First-principles data

| Compound | Symmetry | Method | Remark | Result |
|---|---|---|---|---|
| monoclinic Zn3PBrI2 | No. 6 | MACE-MPA-0+D3(BJ) (machine-learned potential) | - | volume per atom 28.1 Å3/atom |
| rhombohedral beryllium cadmium zinc selenide BeCd2Zn5Se8 | No. 160 | OFR2 | - | calculated lowest direct band-gap energy E_dir 1.061 eV |
| tetragonal Nb3Mo2Rh intermetallic | No. 123 | rev-vdW-DF2 | - | density of states N(E) averaged over approximately EF ± 0.2 eV 0.692 states/eV per atom |
| cubic Sr3GeO5 | No. 215 | MS1 | - | volume per atom 16.8 Å3/atom |
| orthorhombic Y2MnRe3Al4C2 | No. 69 | MACE-MPA-0 (machine-learned potential) | - | G_Hill 72.25 GPa; Young's modulus (Voigt–Reuss–Hill average) 189.9 GPa; νH 0.314; polycrystalline longitudinal sound velocity 5.675 km s⁻¹; transverse sound velocity vt of the polycrystalline aggregate 2.952 km s⁻¹; elastic Debye temperature θD 395.2 K |
| monoclinic niobium tungsten titanium carbide NbWTiC3 | No. 8 | DFT-PBEsol | - | calculated bandgap 0.00 eV |
| trigonal yttrium gold arsenide YAu2As2 | No. 164 | DFT-HSE06 | without LO-TO splitting | top zone-centre optical mode 185 cm^-1 |
| tetragonal silver manganese tin selenide Ag2MnSnSe4 | No. 121 | PBEsol+DMFT | - | largest local d moment surviving at long times in the paramagnet 4.537 Bohr magnetons; largest unscreened (instantaneous) d-shell local moment 4.578 Bohr magnetons |